Bi6Te3S5 (Cm) by DFT (LDA) (remark: doubtful: it includes the strain energy of another functional's geometry) => mixing enthalpy with respect to R-3m Bi₃Te₄ and R-3m Bi₃S₄ 20.08 meV atom⁻¹